ordered V2In0.5Al0.5C (space group P-6m2, hexagonal) / r²SCAN / phonon-limited resistivity at 300 K along the best direction in r2SCAN: 20.09 μΩ cm
Cl2La2Se (space group R-3m, rhombohedral) / r²SCAN / London penetration depth without defects in r2SCAN, with any correction for spin-orbit coupling: 77 nm / coherence length without defects in r2SCAN, with any correction for spin-orbit coupling: 697 nm / product of λ and the phonons' mean square energy in r2SCAN, with any correction for spin-orbit coupling: 65 meV² / logarithmic mean energy of the phonons that couple in r2SCAN, with any correction for spin-orbit coupling: 9.4 meV
OPb2Se (space group P21/m, monoclinic) / Boltzmann equation in r²SCAN+rVV10 / mean width of the phonons, as a share of their frequency, at 300 K by the Boltzmann equation in r2SCAN: 3.60 %
GeNiO6Te (space group P42nm, tetragonal) / r²SCAN+U / largest atomic moment: 1.70 μB / magnetisation: 0.00 T / lead of parallel spins over the best other order: -7 meV per magnetic atom
GeS2Sc4 (023) (space group Cmcm, orthorhombic) / r²SCAN / surface energy: 1.09 J/m2
Ba2Bi2Ca2S (space group I4/mmm, tetragonal) / HSE / volume: 36.5 Å³/atom
NbTeSe (space group R3m) / r²SCAN / ratio of the second-greatest to the greatest of the three principal plasma energies: 1 / share of sunlight that a flat surface absorbs: 64 % / transmittance of daylight through a film 10 nm thick: 40 % / plasmonic quality −ε1/ε2 at 633 nm: 0.00 / reflectance at 633 nm: 36 % / contrast of the reflectance between polarisations at 633 nm: 9 points
ordered BeTe0.75Se0.25 (space group I-42m, tetragonal), temperature: 300 / r²SCAN / lattice thermal conductivity along c at 300 K by the Boltzmann equation in r2SCAN: 38.99 W/(m K) / rise in the lattice thermal conductivity in r2SCAN at 300 K with one isotope of each element: 45.47 %
KHgI3 (space group Pna21) / r²SCAN+rVV10 / net magnetic moment: 0.00 μB/atom
AuPdTe4 (space group P-3m1, trigonal) / r²SCAN / net magnetic moment: 0.00 μB/atom
beta-O8P2Zn3 / HSE / theoretical least direct gap: 5.46 eV
Sc3Zr5N8 (space group R-3m) / Meep, on r²SCAN / contrast of the mask's dense lines: 99.8 % / mask's difference in best focus between two pitches: 11.0 nm
olivine-type InLiO4Si / r²SCAN / lattice thermal conductivity along a at 300 K by the Boltzmann equation in r2SCAN: 3.31 W/(m K) / lattice thermal conductivity along b at 300 K by the Boltzmann equation in r2SCAN: 4.43 W/(m K) / lattice thermal conductivity along c at 300 K by the Boltzmann equation in r2SCAN: 3.99 W/(m K) / free path beyond which half of the heat is carried at 300 K by the Boltzmann equation in r2SCAN: 24.0 nm / mean lattice thermal conductivity with one isotope of each element at 300 K by the Boltzmann equation in r2SCAN: 3.94 W/(m K) / share of the heat-carrying phonons' scattering that is by four-phonon collisions at 300 K by the Boltzmann equation in r2SCAN: 9.3 %
ScIn3S6 (space group I41/amd), element: S / BSE on r²SCAN / depth of the S K edge's first peak under the conduction band by the Bethe-Salpeter equation: -1.7 eV / linear dichroism of the S K edge: 0.12 Mb
Mg2Na3O6Sb (space group C2/m, monoclinic) / r²SCAN+rVV10 / density-of-states mass of the electrons: 0.41 mₑ / density-of-states mass of the holes: 13.23 mₑ / electrons' least distance to the next band, among the states near their edge: 3.77 eV / electron mass in the lightest direction: 0.40 mₑ / electron mass in the heaviest direction: 0.46 mₑ / distance from the electrons' edge to the other spin's: 0.00 eV
Ba7LaRh3 (space group Cm, monoclinic) / vdW-DF-cx / theoretical band gap: 0.00 eV
Ba2O6PrSb (space group R-3, rhombohedral) / r²SCANh / volume: 15.9 Å³/atom
IrO3 (11-20) (space group R-3c, rhombohedral) / r²SCAN / work function: 6.79 eV
Al2SeTe2 (space group Imm2, orthorhombic) / r²SCAN+rVV10 / formation energy: -0.67 eV/atom
CrMn3O16P4 (space group P1, triclinic), temperature: 300 / r²SCAN+U / share of the heat-carrying phonons' scattering that is by four-phonon collisions at 300 K by the Boltzmann equation in r2SCAN+U: 7.0 % / free path beyond which half of the heat is carried at 300 K by the Boltzmann equation in r2SCAN+U: 38.0 nm
ordered Cd0.5Zn0.5S (space group P-4m2, tetragonal) / TASK / theoretical excess of the least direct gap over the band gap in TASK: 0.00 eV
Sr2Bi2O5 (space group P21/m) / r²SCANh / net magnetic moment: 0.00 μB/atom
CaHf3N4 (space group Cmmm) / r²SCAN / net magnetic moment: 0.00 μB/atom
Zn3V2O8 (space group P-1) / r²SCAN+U / volume: 12.3 Å³/atom